First-principles data

When LaPaSe4 [P4/mmm] is calculated with r2SCAN+rVV10, the mean Bader charge (La) is 1.84 e, the mean Bader charge (Pa) is 2.20 e and the mean Bader charge (Se) is -1.01 e.
When YCo2AsN [Cmcm] is calculated with r2SCAN meta-GGA, the mean Bader charge (Y) is 1.88 e, the mean Bader charge (Co) is 0.23 e, the mean Bader charge (As) is -0.72 e and the mean Bader charge (N) is -1.61 e.
When orthorhombic Sb2Se3 [Pnma] is calculated with r2SCAN+rVV10, the mean Bader charge (Sb) is 0.94 e and the mean Bader charge (Se) is -0.63 e.
We ran r2SCAN+rVV10 on Na2Sc2ThTe6 [C2/m] and found that its mean Bader charge (Na) is 0.85 e, its mean Bader charge (Sc) is 1.71 e, its mean Bader charge (Th) is 2.05 e and its mean Bader charge (Te) is -1.20 e.